Simulation summary

formula  space group  system  theory  remark  surface energy [J/m2]
Zr2WGe2(100) surface  P4/mbm, tetragonal  film 13.6 angstroms in thickness  r2SCAN meta-GGA  -  2.36
potassium dichloroiodate(001) surface  C2/c, monoclinic  film 17.3 angstroms in thickness  r2SCAN meta-GGA  -  0.08
ordered Hg0.6Zn0.4Te(11-20) surface  R3m, rhombohedral  film 4.5 angstroms in thickness  HISS  doubtful: it includes the strain energy of another functional's geometry  0.15
MoPtPd  Imm2  (110) surface, 11.2 Å film  r²SCAN+SOC  doubtful: it includes the strain energy of another functional's geometry  2.11
Cr3Mn4(001) surface  I4/mmm, tetragonal  film 9.7 angstroms in thickness  SevenNet-l3i5 (machine-learned potential)  -  3.77
W3Mo2Ni(010) surface  Amm2, orthorhombic  film 6.4 angstroms in thickness  EAM (force field)  -  2.63
Ta5W2  R-3m  (0001) surface, 6.5 Å film  PET-OMAD-S (machine-learned potential)  -  3.30
Co2NiCu2(110) surface  I4mm, tetragonal  film 3.5 angstroms in thickness  vdW-DF-cx  doubtful: it includes the strain energy of another functional's geometry  2.76
ordered CoGa0.8Al0.2(101) surface  P4/mmm, tetragonal  film 8.3 angstroms in thickness  HSE06 hybrid DFT  doubtful: it includes the strain energy of another functional's geometry  1.30
InSn3(11-20) surface  P-6m2, hexagonal  film 9.9 angstroms in thickness  DFT (PBEsol)  -  0.49
germanium disulfide(010) surface  Fdd2, orthorhombic  film 20.7 angstroms in thickness  r2SCAN meta-GGA  -  0.30
Sc5Ni4Zn(101) surface  P4/mmm, tetragonal  film 12.4 angstroms in thickness  r2SCAN meta-GGA  -  1.89